{"compound": "Hf2Ti3CN4", "space_group": "C2/m", "method": "PBE", "DOS within ~0.2 eV of E_F [states/eV per atom]": 0.352}
{"compound": "O4SiSn", "space_group": "I41md, tetragonal", "system": "uniaxial [001] strain of +0.5%", "method": "rigid-ion Morse (force field)", "volume per atom [Å3/atom]": 10}